First-principles data

Task: estimate the DFT (PBEsol) result for tetragonal TiZr$_3$Ca$_4$O$_{12}$ (P4/mmm) (at 2 gigapascals).
Answer: mean atomic volume 13.0 Å3/atom

Task: estimate the PET-MAD-S 1.6+D3(BJ) (machine-learned potential) result for monoclinic In$_2$Bi$_2$Te$_3$S$_3$ (Pm).
Answer: mean atomic volume 28.6 Å3/atom

Task: estimate the PET-MAD-S 1.6 (machine-learned potential) result for cubic perovskite TaSrO$_3$ ((110) biaxial strain, ε = +4.5%).
Answer: mean atomic volume 13.7 Å3/atom

Q: What does MACE-MPA-0+D3(BJ) (machine-learned potential) give for trigonal Ga$_6$TeSe$_2$S$_3$ (P3m1)?
A: The mean atomic volume is 24.1 Å3/atom.

Task: estimate the PET-OMat-S (machine-learned potential) result for PdIn5 (P4/mmm) (+1.5% uniaxial strain along [110]).
Answer: mean atomic volume 27.0 Å3/atom

Q: What does DFT (PBEsol) give for tetragonal PbInCo$_2$Ir$_2$Hf$_2$ (P$\bar{4}$m2)?
A: The mean atomic volume is 16.7 Å3/atom.

Task: estimate the vdW-DF-C09 result for orthorhombic GaCuZn$_2$Se$_4$ (Amm2).
Answer: mean atomic volume 22.9 Å3/atom

Q: What does DFT (r2SCAN) give for trigonal Ni$_2$Cu$_2$LuLa (P$\bar{3}$m1)?
A: The mean atomic volume is 18.1 Å3/atom.